- SrCdSn2O6 [R3]: WC (remark: doubtful: it includes the strain energy of another functional's geometry) E_mix (ref. CdSnO3 and SrSnO3, both R-3) -2.987 meV per atom